At the HSE06 ΔSCF on r²SCAN+rVV10 geometries level, an O atom (in C4H10O3P; bonded to P, and to Hf of the surface) of reacted BuPO3H2 (split into C4H10O3P (on Hf) and H (on O)) on amorphous HfO2 with 6.7 OH per nm² (coverage 0.42 per nm²) (remark: not checked against measurements; one small patch, and a learned potential made the glass; other products may be lower) shows a core-level O 1s binding-energy shift (relative to O bonded to P in gaseous BuPO3H2) of -0.96 eV.

According to PBEsol ΔSCF on HSE06 geometries, an O atom (bonded to 2 Si at 1.59 to 1.60 Å with an angle of 168°; 4.0 Å from the defect's centre; 2.9 Å into the amorphous SiO2 from the interface) at a Si dangling bond (backed by three Si, a model of the Pb1 centre) with added F (charge 0; at the interface) in a stack of nitrided SiO2/Si(001) (remark: atoms' shifts narrowly missed their lab check; one small model of the interface) has a ΔBE (O 1s, same atom, with defect minus without) of -0.06 eV, an initial-state contribution to the O 1s core-level shift relative to the same atom without the defect of -0.08 eV and an O 1s chemical shift due to final-state effects, relative to the same atom in the defect-free system of 0.02 eV.

At the HSE06 ΔSCF on r²SCAN geometries level, Al incorporated on the Y sublattice next to an O vacancy (Al_Y–V_O) in cubic Y2O3 [Ia-3] (charge 0, on the Y site with 6 O at 2.25 to 2.33 Å, atom: O with 1 Al at 1.84 Å and 3 Y at 2.31 to 2.42 Å, 1.8 Å from the defect) (remark: such values missed their lab check) shows a binding-energy shift of the O 1s photoemission peak from its position in the defect-free material of 0.16 eV.

At the r²SCAN ΔSCF level, an O atom (of a hydroxyl; neighbours In at 2.16 Å (which has 6 O), In at 2.30 Å (5 O), In at 2.37 Å (6 O); H at 0.979 Å; 0.98 Å from the defect) at interstitial H (charge +1; as a hydroxyl; nearest metals In at 2.5 Å, In at 2.5 Å, In at 2.6 Å, In at 3.1 Å and Ga at 3.3 Å) in In-Ga-Zn oxide (amorphous, 3:2:1 metal atomic ratio) (remark: a learned potential made the glass; without the cell's charged background, about 0.2 eV higher per unit of positive charge) shows an O 1s core-level shift (CLS) from the mean O binding energy in the pristine film of 1.41 eV.

At the HSE06 ΔSCF level, an O atom (bonded to 4 Al at 1.94 to 2.17 Å; 2.7 Å from the defect's centre; 2.0 Å into the amorphous Al2O3 from the interface) at an O vacancy (charge +2; 1.9 Å into the amorphous Al2O3 from the interface) in a stack of amorphous Al2O3 on amorphous InGa3Zn2O8 (remark: atoms' shifts narrowly missed their lab check; one small model of the interface) shows a ΔBE (O 1s, same atom, with defect minus without) of 1.20 eV.

According to HSE06 ΔSCF on r²SCAN geometries, an O atom (of a hydroxyl; neighbours In at 2.11 Å (which has 6 O), In at 2.24 Å (6 O), In at 2.40 Å (5 O); H at 1.022 Å; 1.02 Å from the defect) at interstitial H (charge -1; as a hydroxyl; nearest metals In at 2.4 Å, In at 2.5 Å, In at 2.7 Å, In at 2.9 Å and In at 2.9 Å) in amorphous In2O3 (remark: a learned potential made the glass; it may ionize in a larger cell; metals trap two of the electrons, and in HSE06 such forms are almost never as stable as charge +1; includes a lasting rearrangement of the glass; without the cell's charged background, about 0.2 eV higher per unit of positive charge) has an O 1s core-level shift (CLS) from the mean O binding energy in the pristine film of 1.05 eV.

According to HSE06 ΔSCF, an O atom (bonded to 3 Hf at 2.01 to 2.22 Å; 2.3 Å from the defect's centre; 2.3 Å into the amorphous HfO2 from the interface) at an O vacancy with added H (charge -1; 1.5 Å into the amorphous HfO2 from the interface) in a stack of amorphous HfO2 on amorphous SiO2 (remark: atoms' shifts narrowly missed their lab check; one small model of the interface) has a ΔBE (O 1s, same atom, with defect minus without) of 0.26 eV.

At the r²SCAN ΔSCF on HSE06 geometries level, an O atom (bonded to 1 H at 0.97 Å, 1 Al at 1.96 Å and 2 In at 2.19 to 2.46 Å; bonded to the added H; 0.5 Å into the amorphous Al2O3 from the interface) at interstitial H (charge +1; 1.2 Å into the amorphous Al2O3 from the interface) in a stack of a-Al2O3 on a-In3GaZn2O8 (remark: atoms' shifts narrowly missed their lab check; one small model of the interface; includes a wider rearrangement of the stack) shows a ΔBE(O 1s) vs. the interior mean of defect-free amorphous Al2O3 of 1.14 eV.

According to HSE06 ΔSCF on r²SCAN geometries, an O atom (of a hydroxyl; neighbours Ga at 2.08 Å (which has 6 O), In at 2.14 Å (5 O), Ga at 2.16 Å (5 O); H at 0.992 Å; 0.99 Å from the defect) at interstitial H (charge +1; as a hydroxyl; nearest metals In at 2.6 Å, Ga at 2.6 Å, Ga at 2.7 Å, In at 2.9 Å and In at 2.9 Å) in amorphous In-Ga mixed oxide with a molar In-to-Ga ratio of 3:1 (remark: a learned potential made the glass; without the cell's charged background, about 0.2 eV higher per unit of positive charge) has an O 1s core-level shift (CLS) from the mean O binding energy in the pristine film of 1.68 eV.

At the LAK ΔSCF on r²SCAN geometries level, an O atom (bonded to 3 W at 2.01 to 2.19 Å; 3.2 Å from the defect's centre; 1.1 Å outside the electrode's outer plane) at La on Hf's site (2.7 Å into the monoclinic HfO2(010) from the electrode's outer plane) in a stack of monoclinic HfO2(010) film with W(110) top and bottom electrodes and 5.6 × 10¹⁴ cm⁻² of extra oxygen (remark: atoms' shifts narrowly missed their lab check; one small model of the interface; includes a wider rearrangement of the stack; atoms move off their sites) shows a ΔBE (O 1s, same atom, with defect minus without) of 0.22 eV.

At the RPBE ΔSCF on r²SCAN+rVV10 geometries level, an O atom (bonded to C and Ti, and to Ir of the surface; one of 3 alike) of intact adsorbed Ti(OiPr)4 on clean Ir(111) (coverage 0.63 per nm²) (remark: not checked against measurements) shows a core-level O 1s binding-energy shift (relative to O bonded to C and Ti in gaseous Ti(OiPr)4, after adding the adsorbate-free surface's work function) of 0.53 eV.

According to PBEsol ΔSCF on r²SCAN+rVV10 geometries, a surface O atom (bonded to H and 2 La; accepting an H bond from O; 0.2 Å above the adsorbate-free surface's top heavy atom) beside intact adsorbed MeOH on (0001)-oriented hexagonal La2O3 with a hydroxylated surface carrying 10.0 OH sites per nm² (coverage 0.83 per nm²) (remark: its lab check passed, but had no case like this; one of several forms of this termination; the surface is metastable, as it has a lower form; the substrate's O line converged slowly; a bond of the surface opens; a little less sure, as it converged slowly) has an O 1s BE shift from the substrate signal of 2.58 eV.

According to r²SCAN ΔSCF, an O atom (neighbours Ga at 1.89 Å (which has 4 O), Zn at 1.93 Å (3 O), Ga at 1.96 Å (5 O); 2.99 Å from the defect) at an O vacancy (charge 0; the missing O was bonded to 2 Ga and 1 Zn; nearest metals Ga at 1.5 Å, Ga at 1.6 Å, Zn at 1.9 Å, Ga at 3.5 Å and Zn at 3.5 Å) in In-Ga-Zn oxide (amorphous, 1:3:2 metal atomic ratio) (remark: not checked against measurements; a learned potential made the glass) has an O 1s core-level shift (CLS) from the mean O binding energy in the pristine film of -0.15 eV.

At the r²SCAN ΔSCF on HSE06 geometries level, an O atom (bonded to 1 Zn at 1.95 Å, 1 Ga at 1.97 Å and 1 In at 2.21 Å; 2.9 Å from the defect's centre; 5.4 Å into the amorphous InGaZnO4 from the interface) at interstitial O (charge -2; 6.4 Å into the amorphous InGaZnO4 from the interface) in a stack of amorphous Al2O3 on amorphous InGaZnO4 (remark: atoms' shifts narrowly missed their lab check; one small model of the interface; includes a wider rearrangement of the stack) shows a ΔBE (O 1s, same atom, with defect minus without) of -0.83 eV.

At the LAK ΔSCF on r²SCAN geometries level, an O atom (neighbours Ga at 2.00 Å (which has 4 O), Ga at 2.01 Å (6 O), In at 2.18 Å (5 O), In at 2.22 Å (5 O); 2.34 Å from the defect) at interstitial H (charge -1; as H on metal; nearest metals Ga at 1.8 Å, In at 1.9 Å, Ga at 2.5 Å, Ga at 2.9 Å and Ga at 3.1 Å) in amorphous In-Ga mixed oxide with a molar In-to-Ga ratio of 2:1 (remark: not checked against measurements; a learned potential made the glass; usually not the lowest form at this charge; without the cell's charged background, about 0.2 eV higher per unit of positive charge) shows an O 1s core-level shift (CLS) from the mean O binding energy in the pristine film of -0.24 eV.

At the HSE06 ΔSCF on r²SCAN geometries level, Hf incorporated on the Al sublattice next to an O vacancy (Hf_Al–V_O) in alpha-Al2O3 [R-3c] (charge +1, atom: O with 3 Al at 1.86 to 1.99 Å and 1 Hf at 1.99 Å, 2.0 Å from the defect) (remark: such values missed their lab check) shows a binding-energy shift of the O 1s photoemission peak from its position in the defect-free material of 0.64 eV.

At the r²SCAN ΔSCF level, the O atom (of those within 4 Å) whose 1s level changes most at an O vacancy holding one H (charge -1; with two electrons trapped on metals) in amorphous In-Ga-Zn oxide (In:Ga:Zn = 2:3:1) (remark: not checked against measurements; a learned potential made the glass; without the cell's charged background, about 0.2 eV higher per unit of positive charge; some sites may ionize in a larger cell; some sites aren't minima in HSE06; some sites include a lasting rearrangement of the glass; most sites are probably less stable than at charge +1) shows an O 1s XPS binding energy shift from the oxygen average of the defect-free film, mean of the 3 sites coordinated to 1 In and 2 Ga of -0.38 eV and a site-averaged O 1s CLS in 1 In + 1 Ga + 1 Zn coordination (3 sites, site BE minus mean O BE in the defect-free film) of -0.34 eV.